Calculated properties

PtIrScMg in #216 / mBEEF / average band velocity magnitude at EF 4.713 10⁵ m/s
RuLu2Ca in #123 / r2SCAN (remark: doubtful) / average band velocity magnitude at EF 3.250 10⁵ m/s
hcp Pt in #194 / LDA / average band velocity magnitude at EF 3.512 10⁵ m/s
ZrS in P4/nmm, +1.6% biaxial strain in the (110) plane, other dimensions held / r2SCAN (remark: doubtful) / average band velocity magnitude at EF 4.619 10⁵ m/s
HfAs in #160 / LDA (remark: doubtful) / average band velocity magnitude at EF 3.704 10⁵ m/s
InPtY2 in #123 / PBEsol (remark: doubtful) / average band velocity magnitude at EF 3.825 10⁵ m/s
Mo2ZrHf in #225 / MGGAC / average band velocity magnitude at EF 4.292 10⁵ m/s
ZnMoNb2 in #123, -2.25% uniaxial strain along [110], other dimensions held / BEEF-vdW (remark: doubtful) / average band velocity magnitude at EF 4.095 10⁵ m/s
Zn3Ag in #139, on the lattice of PdZn3 / HSE06 (remark: doubtful) / average band velocity magnitude at EF 13.30 10⁵ m/s
SnCoGe in F-43m / r2SCAN (remark: doubtful) / average band velocity magnitude at EF 6.007 10⁵ m/s
Ag2YSr in #123, on the lattice of SrCaAg2 / MS-B86bl / average band velocity magnitude at EF 4.234 10⁵ m/s
L12 Pd3Fe / vdW-DF-cx (remark: doubtful) / average band velocity magnitude at EF 2.755 10⁵ m/s